Task: estimate the MACE-MPA-0 (machine-learned potential) result for ScPtGa [P63/mmc].
Answer: B0 111 GPa

Q: What does GGA-PBEsol give for the hafnium niobium titanium nitride HfNb3Ti2N6 [P3m1]?
A: The B0 is 311 GPa.

Q: What does GGA-PBEsol give for SrVNO2 [P4mm]?
A: The B0 is 99 GPa.

Task: estimate the PET-OMat-S (machine-learned potential) result for the Ta-Ni-Al compound TaNi2Al3 [P4/mmm].
Answer: B0 159 GPa

Q: What does GGA-PBEsol give for the cadmium mercury zinc selenide Cd2Hg2ZnSe5 [Cm]?
A: The B0 is 54 GPa.

Q: What does HSE06+D3(BJ) give for AlGa3O4F4 [P3m1]?
A: The B0 is 175 GPa.

Task: estimate the SevenNet-0 (machine-learned potential) result for the K-Sr-Zn compound KSr3Zn2 [P4mm].
Answer: B0 14 GPa

Q: What does GGA-PBEsol give for the Cd-Zr-Zn compound Cd2Zr2Zn [I4/mmm]?
A: The B0 is 98 GPa.

Task: estimate the GGA-PBEsol result for the Mg-Ir-Pd-In compound Mg3Ir2PdIn3 [P-62m].
Answer: B0 115 GPa

Q: What does GGA-PBEsol give for the Mg-Y-Ag compound MgYAg2 [Fm-3m]?
A: The B0 is 75 GPa.

Q: What does GGA-PBEsol give for LiYPdSn [F-43m]?
A: The B0 is 92 GPa.

Q: What does HSE06+D3(BJ) give for Al4TeS3 [Cm]?
A: The B0 is 34 GPa.